* hexagonal Li₃P [P6₃/mmc, hexagonal]: GW (G₀W₀@r2SCAN) computed smallest valence-to-conduction band separation at the same k-point 3.25 eV, QP renormalization factor Z_VBM 0.76, Z factor at the conduction band edge 0.79
* ReCdO₄I [C2/m, monoclinic]: HSE06 computed smallest valence-to-conduction band separation at the same k-point 3.00 eV, computed electronic band gap E_g with SOC included 2.88 eV, computed smallest direct gap including spin–orbit coupling (SOC) 2.90 eV
* C₁₄H₁₃F₃O₅ [P-1, triclinic]: r2SCAN+rVV10 computed smallest valence-to-conduction band separation at the same k-point 4.13 eV
* KCN [R3m, rhombohedral]: HSE06 computed smallest valence-to-conduction band separation at the same k-point 7.25 eV, computed electronic band gap E_g with SOC included 6.71 eV
* RuHBr₄ [C2/c, monoclinic]: HSE06 computed smallest valence-to-conduction band separation at the same k-point 1.87 eV
* cesium sodium fluoride CsNaF₃ [C2/m, monoclinic]: HSE06 computed smallest valence-to-conduction band separation at the same k-point 2.64 eV, computed electronic band gap E_g with SOC included 2.58 eV
* mercury cadmium telluride HgCdTe₂ [Pmn2₁, orthorhombic]: HSE06 computed smallest valence-to-conduction band separation at the same k-point 0.72 eV, computed electronic band gap E_g with SOC included 0.43 eV, computed smallest direct gap including spin–orbit coupling (SOC) 0.43 eV
* RbPuO3 [Pm-3m]: HSE06 computed smallest valence-to-conduction band separation at the same k-point 2.57 eV
* O₂Mn₂F₉ [C2/c, monoclinic]: HSE06 computed smallest valence-to-conduction band separation at the same k-point 2.55 eV
* barium lead vanadium oxide Ba₃PbV₄O₁₄ [P-1, triclinic]: HSE06 computed smallest valence-to-conduction band separation at the same k-point 4.40 eV, computed electronic band gap E_g with SOC included 4.29 eV, computed smallest direct gap including spin–orbit coupling (SOC) 4.29 eV
* InGaSe3 [Cc]: HSE06 computed smallest valence-to-conduction band separation at the same k-point 1.76 eV, computed electronic band gap E_g with SOC included 1.72 eV
* Cs₂AsBrCl₆ [Fm-3m, cubic]: HSE06 computed smallest valence-to-conduction band separation at the same k-point 1.07 eV, computed electronic band gap E_g with SOC included 0.43 eV, computed smallest direct gap including spin–orbit coupling (SOC) 0.99 eV
* monoclinic MnSO₃·3H₂O: HSE06 computed smallest valence-to-conduction band separation at the same k-point 6.22 eV
* rubidium strontium copper fluoride Rb₂SrCuF₆ [I4/mmm, tetragonal]: HSE06 computed smallest valence-to-conduction band separation at the same k-point 4.59 eV
* AuTl₂AsBr₆ [P1, triclinic]: HSE06 computed smallest valence-to-conduction band separation at the same k-point 2.52 eV, computed electronic band gap E_g with SOC included 2.36 eV, computed smallest direct gap including spin–orbit coupling (SOC) 2.39 eV
* potassium thallium titanium oxide KTlTiO₃ [C2/c, monoclinic]: HSE06 computed smallest valence-to-conduction band separation at the same k-point 3.95 eV, computed electronic band gap E_g with SOC included 3.64 eV, computed smallest direct gap including spin–orbit coupling (SOC) 3.69 eV